Co1 Ge2 Tb1(130) (No. 63) (treated as non-magnetic) was studied in DFT-r2SCAN, where its surface energy equals 1.4 J/m2.

Within rev-vdW-DF2, W3Mo3Te8 (R-3) is found to have a calculated band gap of 0.0 eV.

Within DFT-r2SCAN, Al3 Co4 Si1 (No. 123) is found to have a shear modulus of 123 GPa and a Young's modulus of 308 GPa.

Mg8 Mo15 O56 Pt1 (No. 1) was studied in DFT-HSE06, where its calculated band gap equals 2.4 eV.

Within HSE06, as a correction to r2SCAN+rVV10, Bi8 Cd1 O24 Sr3(0001) (No. 162) is found to have an ionisation energy by HSE06 of 8.95 eV and an electron affinity by HSE06 at the most stable face of 6.70 eV.

Ge6 Sn1(10-10) (No. 148) was studied in r2SCAN+rVV10, where its surface energy equals 1.1 J/m2.

Within DFT-r2SCAN, Mo1 O16 Si4 Zr3 (No. 115) (treated as non-magnetic) is found to have a volume of 11 Å³/atom.

Ag1 As1 O3(110) (No. 227) was studied in DFT-r2SCAN, where its surface energy equals 0.8 J/m2.

S21 V11 (No. 148) was studied in DFT-r2SCAN, where its density equals 3.49 g/cm³, its cohesive energy equals 4.60 eV/atom and its states at Fermi level equals 0.141 per eV per atom.

Within DFT-r2SCAN, Co2 Mo3 Si3 (No. 193) is found to have a density of 7.98 g/cm³, an energy above competing phases of 66 meV/atom, a cohesive energy of 5.40 eV/atom and a states at Fermi level of 0.60 per eV per atom.

Within DFT-r2SCAN, Ag3 O4 Re1 Se1 (No. 198) is found to have a magnetic moment of 0.0 μB/atom.

Within DFT-r2SCAN, Ta3Re4Al (I4/mmm) is found to have a magnetic moment of 0.0 μB/atom.

Within DFT-r2SCAN, B1 Hf2 N1(10-12) (No. 194) is found to have a work function of 3.7 eV.

Within r2SCAN+U, Sr2Ca3V3O13 (P63/m) is found to have a density of 3.63 g/cm³ and an energy above competing phases of 20 meV/atom.

Zn4TiGe2SiN8 (P1) was studied in r2SCAN+U, scaled to measurement, where its energy of Mn²⁺'s emission from r2SCAN+U equals 2.17 eV.

As2 Cd2 S1 Sr2 (No. 166) was studied in r2SCAN+rVV10, where its bulk modulus equals 55 GPa.